With PBEsol, we obtain for the (101̄0) surface of Fe₃Al₂Si (P6₃/mmc, hexagonal) (thickness t = 4.1 Å) an E_surf of 2.36 J/m^2.
Calculations on the (101̄0) surface of La₃FeGa₃Ge₂ (P6̄2m, hexagonal) (thickness t = 12.3 Å) with PBEsol yield an E_surf of 0.96 J/m^2.